Simulation summary

* Mn₂Cu₃Au₄ (C2/m): r²SCAN nearest neighbours (Cu–Au) 2.64 Å, nearest neighbours (Cu–Cu) 2.64 Å, nearest neighbours (Mn–Au) 2.71 Å
* Y2MgNi3Ge4 (P-4m2): r²SCAN nearest neighbours (Ni–Ge) 2.32 Å, nearest neighbours (Mg–Ge) 2.56 Å, nearest neighbours (Y–Ge) 3.09 Å
* CsNaSeF₆ (P312): r²SCAN nearest neighbours (Se–F) 1.95 Å, nearest neighbours (Na–F) 2.30 Å, nearest neighbours (Cs–F) 3.00 Å
* CsLi₂TeI (I4mm): r2SCAN+rVV10 nearest neighbours (Li–Te) 2.70 Å, nearest neighbours (Li–I) 2.91 Å, nearest neighbours (Cs–Te) 3.91 Å
* CsK₂TlBr₆ (R3): r2SCAN+rVV10 nearest neighbours (Tl–Br) 2.77 Å, nearest neighbours (K–Br) 3.18 Å, nearest neighbours (Cs–Br) 3.45 Å
* La₂Co₂GaC (Immm): r²SCAN nearest neighbours (Co–C) 1.77 Å, nearest neighbours (Co–Ga) 2.44 Å, nearest neighbours (La–C) 2.71 Å
* MgFeSi4O10 (P4/ncc): r2SCAN+U nearest neighbours (Si–O) 1.60 Å, nearest neighbours (Fe–O) 2.04 Å, nearest neighbours (Mg–O) 2.10 Å
* Li2ScTiS4 (P2/m): r²SCAN nearest neighbours (Ti–S) 2.51 Å, nearest neighbours (Sc–S) 2.56 Å, nearest neighbours (Li–S) 2.59 Å
* Ba₃Ag₄Al₄ (Cmcm): r²SCAN nearest neighbours (Ag–Al) 2.56 Å, nearest neighbours (Ba–Ag) 3.33 Å
* LiBa₂CoH₆ (P-3m1): r²SCAN nearest neighbours (Co–H) 1.78 Å, nearest neighbours (Li–H) 1.95 Å, nearest neighbours (Ba–H) 2.79 Å
* Li₃TiF₈ (Cmcm): r²SCAN nearest neighbours (Ti–F) 1.84 Å, nearest neighbours (Li–F) 1.87 Å
* Rb₃CaMn₂Cl₉ (P-3m1): r2SCAN+U+rVV10 nearest neighbours (Mn–Cl) 2.50 Å, nearest neighbours (Ca–Cl) 2.66 Å, nearest neighbours (Rb–Cl) 3.59 Å
* PbLaO (P4/nmm): r²SCAN nearest neighbours (La–O) 2.39 Å, nearest neighbours (Pb–Pb) 3.23 Å
* C₇H₅N (cyanobenzene) (Pc): r2SCAN+rVV10 nearest neighbours (C–H) 1.08 Å, nearest neighbours (C–C) 1.21 Å, nearest neighbours (C–N) 1.33 Å
* Y₂IrIn (P4/mmm): r²SCAN nearest neighbours (Y–Ir) 2.95 Å, nearest neighbours (Y–In) 3.35 Å
* VTe₄O₁₂ (P1): r²SCAN nearest neighbours (V–O) 1.82 Å, nearest neighbours (Te–O) 1.88 Å
* Cs₃CeY₂S₆ (C2/m): r2SCAN+rVV10 nearest neighbours (Y–S) 2.78 Å, nearest neighbours (Ce–S) 2.86 Å, nearest neighbours (Cs–S) 3.43 Å
* SrZn₂F₆ (P-31m): r²SCAN nearest neighbours (Zn–F) 2.03 Å, nearest neighbours (Sr–F) 2.44 Å
* YNi3Ge2 (C2/m): r²SCAN nearest neighbours (Ni–Ge) 2.29 Å, nearest neighbours (Y–Ge) 2.93 Å
* WFe₃Ni₁₂ (P4/mmm): r²SCAN nearest neighbours (Fe–Ni) 2.46 Å, nearest neighbours (Ni–Ni) 2.49 Å, nearest neighbours (W–Ni) 2.50 Å
* NaTl₂AgI₄ (P2/m): r2SCAN+rVV10 nearest neighbours (Ag–I) 3.09 Å, nearest neighbours (Na–I) 3.16 Å, nearest neighbours (Tl–I) 3.43 Å
* CeAgSi₂ (Cmcm): r²SCAN nearest neighbours (Si–Si) 2.31 Å, nearest neighbours (Ag–Si) 2.58 Å, nearest neighbours (Ce–Si) 3.11 Å
* EuYbI₄ (P2/m): r2SCAN+rVV10 nearest neighbours (Yb–I) 3.12 Å, nearest neighbours (Eu–I) 3.22 Å
* Sc₂VRu₅B₂ (P4/mbm): r²SCAN nearest neighbours (Ru–B) 2.20 Å, nearest neighbours (V–Ru) 2.56 Å, nearest neighbours (Sc–B) 2.66 Å